Computed values

MoHOCl2(a) → MoOCl2(a) + H(a) on the Mo(110) facet / harmonic transition-state theory on r2SCAN+rVV10//rev-vdW-DF2 (remark: the same calculation in rev-vdW-DF2 missed its lab check on barriers; a pose with a barely broken bond is lower; only an estimate, as no saddle converged) / log10 of the forward rate constant in s⁻¹ at 200 °C: 12.6 / log10 of the forward rate constant in s⁻¹ at 300 °C: 12.8 / log10 of the forward rate constant in s⁻¹ at 400 °C: 12.9
β-Si3N4, B_Si–C_Si complex, charge 0, C1 symmetry, local vibrational mode: the highest of 5, mainly a stretch of N-C / RPBE at r2SCAN's lattice / wave number within the harmonic approximation: 1327 cm-1
RhF6(g) + 3 CH3CH2OH(g) → Rh(s) + 3 CH3CHO(g) + 6 HF(g) / optB88-vdW//rev-vdW-DF2 (remark: this method missed its lab check, putting depositions too far uphill) / reaction energy (electronic): -4.42 eV / ΔG_rxn (200 °C, each gas at 1 bar): -8.35 eV / ΔG_rxn (300 °C, each gas at 1 bar): -9.08 eV / ΔG_rxn (400 °C, each gas at 1 bar): -9.81 eV
C2H6 on dehydrated amorphous SiO2 with strained, exposed Si and 1.4 free OH/nm², 0.69 intact molecules per nm² / r2SCAN+rVV10 (remark: one small patch, and a learned potential made the glass; the surface is metastable, as it has a lower form) / Q_Bader(adsorbate), net: 0.01 e / adsorption-induced change in vacuum level, ΔE_vac: -0.06 eV
pair of neutral Ne and Fe atoms in vacuum, lowest-energy electronic solution found, classical scattering integral over the repulsive part of the pair potential, energy as E_CM / scalar-relativistic r2SCAN (remark: not checked against measurements) / elastic momentum-transfer cross section Q_m at 100 eV: 2.54 Å² / elastic momentum-transfer cross section Q_m at 300 eV: 1.39 Å² / elastic momentum-transfer cross section Q_m at 1000 eV: 0.660 Å² / elastic momentum-transfer cross section Q_m at 3000 eV: 0.302 Å²
gaseous VCp2⁺, triplet, cation of: bis(cyclopentadienyl)vanadium / ωB97X-D3(BJ) / Hirshfeld charge q(V): 0.40 e / Hirshfeld (stockholder) charge per cyclopentadienyl fragment: 0.30 e / Hirshfeld spin population ρ_spin(V): 1.90 / Hirshfeld spin population on each cyclopentadienyl ligand: 0.05
aqueous oxidation of the Si-Si bond of SiF2-Si on an edge of a ten-atom cage cut from silicon and capped with H, as on a (100) face (a cluster model of silicon) by peracetic acid, 3 additional explicit water molecules, 1 M etchant, stepwise oxidation / LC-ωPBE-D3(BJ)/SMD//B3LYP-D4 (remark: this method missed its lab check; the change with temperature is unreliable) / log10 of the Eyring rate constant per bond (s⁻¹) at 80 °C and 1 M etchant: 1.2
4H-SiC, Pd hopping between interstitial positions, path: the lowest for long-range travel within one plane, charge 0 / DFT-PBEsol (remark: a rival form or path lies close; not checked against measurements) / ΔV_m (> 0 if the migration barrier rises under compression): 2.6 Å^3 / biaxial strain sensitivity of the activation energy for migration, (001) plane, tension positive: -33 meV/% / lower limit over orientations of the slope of hopping barrier versus tensile strain, uniaxial loading along [100]: -112 meV/% / largest (most positive) strain coefficient of the migration energy among orientations, under uniaxial tension along [100]: 124 meV/%
RuAl(110) (clean surface), surface Al atom (bonded to 6 Ru and 3 Al, and to Cl of the adsorbate; level with the adsorbate-free surface's top heavy atom) beside reacted SiMe3Cl (split into C2H6Si (on Ru), CH3 (on Ru) and Cl (on Al and Ru)), surface coverage 1.00 nm⁻² / r2SCAN+rVV10 (remark: other products may be lower) / shortest Al–Ru bond: 2.53 Å / largest bonded Al–Ru distance: 2.68 Å / smallest bond length d(Al–Al): 2.91 Å / longest Al–Al bond: 2.99 Å / Al–Cl bond length to the adsorbate: 2.47 Å
amorphous Al2O3 with 7.2 OH per nm², surface O atom (bonded to H and 2 Al; donating an H bond to O; 2.5 Å below the adsorbate-free surface's top heavy atom) beside reacted SiCl2 (turned into Cl2HOSi (with OH from the slab, on Al)), coverage 0.90 per nm² / r2SCAN+rVV10 (remark: one small patch, and a learned potential made the glass; the surface is metastable, as it has a lower form; other products may be lower) / r(O-H): 1.02 Å / shortest O–Al bond: 1.79 Å / largest bonded O–Al distance: 1.80 Å / H···O distance as donor D in D–H···O: 1.59 Å
Si(100)-(2×1) with H-Si-Si-H surface dimers (one H per dimer atom), ethanol adsorbed, lateral cell area: 1.18 nm² / r2SCAN+rVV10 / change in the cell's dipole moment on adsorption (positive if its positive end points outward): 0.25 e Å / adsorption-energy ZPE correction: 0.02 eV / entropy of adsorption in the harmonic approximation at 250 °C and 1 bar: -136 J/(mol K)
In2O3 in the amorphous state, In atom (bonded to 6 O; 3.40 Å from the defect) at interstitial H (charge -1; as H on metal; nearest metals In at 1.8 Å, In at 2.0 Å, In at 2.2 Å, In at 3.0 Å and In at 3.4 Å) / DFT-r2SCAN (remark: such values missed their lab check, which had only other elements; a learned potential made the glass; usually not the lowest form at this charge; includes a lasting rearrangement of the glass) / nuclear quadrupole interaction constant C_Q(¹¹⁵In): -155 MHz / electric field gradient asymmetry parameter: 0.26
a-HfO2 with an OH site density of 6.7 sites/nm², reaction Hf(NMe2)4 → HfC8H24N4(H)* (in which the surface's O-H bond parts, with what it took from the surface in brackets; Hf(NMe2)4 = tetrakis(dimethylamido)hafnium) at a full inhibitor layer of methoxytrimethylsilane (bound by SiMe3(OMe) + H* → SiC3H9* + CH4O; 2.5 per nm²), less one molecule per cell,, in-plane cell area 1.19 nm², pressure of the gas 10 Pa / transition-state theory on ωB97M-V//r2SCAN+rVV10 (remark: not checked against measurements; from a constrained structure, not a true saddle; one patch of a glass that a learned potential made; with estimated vibrations) / common logarithm of the forward reaction rate coefficient (per second, from the adsorbed state) at 250 °C: 7.5
RuOF adsorbed on Ru(0001) with an B precoverage of 23.6 nm⁻², simulation cell of 1.02 nm² in the surface plane / optB88-vdW//rev-vdW-DF2 (remark: the same calculation in rev-vdW-DF2 missed its lab check on clean surfaces; a pose with a barely broken bond is lower; an adsorbed state may be short-lived; the layer has a lower arrangement that the search missed; the search may have missed a lower arrangement of the layer) / adsorption energy, with more negative values meaning stronger binding: -6.43 eV / change in E_ads with respect to the pristine surface (positive = less strongly bound): -1.53 eV
ordered Hf0.5Zr0.5O2 (Pc), Sb_Hf, polar orthorhombic phase, Hf and Zr in alternate (001) planes, charge -2, spin 1/2, about C1 symmetry, nucleus: Zr with 7 O at 2.13 to 2.35 Å, with the most spin / DD-PBE0 on HSE06 geometries (remark: hardly checked against measurements for such a metal; this charge is never the stable one; a lower, rearranged state exists; much of the isotropic part may be the PAW potential's error; the isotropic part is numerically unsure by about 3 MHz; the orbital term is left out, and may be large; the isotropic part lacks core polarization) / isotropic component of the ⁹¹Zr hyperfine tensor: 49.6 MHz
Cu (Fm-3m), step running along the [011] direction on the (100) facet, no reconstruction, monolayer-high, from the (7 -1 1) vicinal surface with 8.8 Å wide terraces / DFT-PBEsol (remark: rough, as it depends on the slab's thickness; such dipoles came out smaller than the few measured ones) / step dipole moment per repeat unit (positive when it reduces the work function): 0.041 D
reaction HBr* → Br* + H* on Si-terminated C54-TiSi2(111) precovered with 18.4 Si per nm², simulation cell of 1.36 nm² in the surface plane / rev-vdW-DF2 (remark: this method missed its lab check on clean surfaces' barriers; the surface itself rearranges; the layer rearranges into a lower form than its reference; the layer is metastable; a lower path, on which other bonds change too, may exist) / E_TS − E(gas-phase reactant): -0.51 eV
amorphous InGaZnO4, O atom (of a hydroxyl; neighbours Ga at 1.88 Å (which has 4 O), Zn at 2.09 Å (5 O), Zn at 2.25 Å (5 O); H at 0.974 Å; 0.97 Å from the defect) at interstitial H (charge +1; as a hydroxyl; nearest metals Ga at 2.4 Å, Zn at 2.5 Å, Zn at 2.7 Å, Zn at 2.8 Å and Ga at 3.0 Å), 1 eV broadening, energy scale calibrated to ZnO's measured peak / r2SCAN with a full core hole (remark: such values missed their lab check; a learned potential made the glass) / O K-edge absorption threshold (taken at a cross-section of 0.25 Mb): 534.18 eV / E_centroid (O K-edge XAS, 528–548 eV): 539.49 eV / energy position of peak 1 of 2 in the O K-edge X-ray absorption near-edge structure: 536.9 eV / position of the 2nd of 2 oxygen K-edge absorption peaks: 540.2 eV
clean W(110) surface, reaction [C4H10O3P]* + Mo(PhEt)2 → [C4H10O3P]Mo(PhEt)* + PhEt (Mo(PhEt)2 = bis(ethylbenzene)molybdenum) at a full inhibitor layer of butylphosphonic acid (bound by BuPO3H2 → PC4H10O3* + ½ H2; 5.4 per nm²), less one molecule per cell,, in-plane cell area 1.48 nm², pressure of the gas 10 Pa / transition-state theory on rev-vdW-DF2//r2SCAN+rVV10 (remark: not checked against measurements; from a constrained structure, not a true saddle; the reference layer relaxed to a lower form; with estimated vibrations) / log10(net TOF / s⁻¹) at 150 °C, without competing reactions: -37.5 / log10(net TOF / s⁻¹) at 250 °C, without competing reactions: -30.9 / log10(net TOF / s⁻¹) at 350 °C, without competing reactions: -26.4
decomposition of surface-bound AlH2(CH3) to surface-bound AlH2 and CH3 on aluminum-terminated Al3Ti(110) / harmonic transition-state theory on r2SCAN+rVV10//rev-vdW-DF2 (remark: the same calculation in rev-vdW-DF2 missed its lab check on barriers) / log10 of the forward rate constant in s⁻¹ at 200 °C: 6.9 / log10 of the forward rate constant in s⁻¹ at 300 °C: 7.9 / log10 of the forward rate constant in s⁻¹ at 400 °C: 8.6 / lg(k_rev/s⁻¹) at 300 °C, site-normalised, unit coverages: 12.5 / reactive sticking coefficient at 300 °C (log10): 0.0
gaseous AsFCl, name: chlorofluoroarsenic / B2GP-PLYP-D3(BJ)//ωB97X-D3(BJ) (remark: not checked against measurements) / VIE: 8.92 eV / adiabatic ionization energy: 8.79 eV / VEA: 1.17 eV / adiabatic electron affinity: 1.41 eV / vertical photodetachment energy of the anion: 1.56 eV
amorphous multicomponent oxide with In, Ga and Zn cations in a mole ratio of 3:1:2, In atom (bonded to 6 O at 2.05 to 2.30 Å), defect-free quenched configuration #2 / HSE06 on r2SCAN geometries (remark: such values missed their lab check, which had only other elements; a learned potential made the glass) / nuclear quadrupole interaction constant C_Q(¹¹⁵In): -249 MHz
reactant complex of the gas-phase oxidative addition Ir(acac)(cod) + HCl → IrH(acac)(cod)Cl, singlet; acac: acetylacetonate, cod: 1,5-cyclooctadiene / ωB97X-D3(BJ) / S − ΣS(free reactants) at 298 K, 1 bar: -130.2 J/(mol K) / net charge of the first reactant fragment from Hirshfeld population analysis: 0.10 e
gas-phase dissociative electron attachment e⁻ + ZnH(tBu) → Zn(tBu)⁻ + H / r2SCAN-D4//ωB97X-D3(BJ) (remark: not checked against measurements) / thermochemical onset at 0 K: 2.29 eV